Calculated properties

Within rev-vdW-DF2 with spin-orbit coupling, a 4-layer stack of H-MoTe2 in AbA CaC AbA BcB stacking (anion positions in capital letters, lowest atomic plane first) (remark: not checked against measurements) is found to have a share of the conduction band minimum on layer 1 from the bottom of 17 %, a share of the conduction band minimum on layer 2 from the bottom of 48 %, a share of the conduction band minimum on layer 3 from the bottom of 28 % and a share of the conduction band minimum on layer 4 from the bottom of 7 %.